DFT results

HSE06 (relaxed in HSE06) gives H interstitial in amorphous InGaZnO4 (cooling rate 270 K/ps) (structure 2, 168 atoms per cell, EF = EC, μ = ½E(H2)) (remark: a learned potential made the glass; the activation energy is too high, to judge by measurements) a ΔEf(min) + ΔEm(long-range) for charge state +1 of 0.35 eV.